First-principles data

According to DFT (r2SCAN), α-quartz SiO2 (space group P3221) has a structural energy difference relative to the P6222 form of -8.24 meV/atom.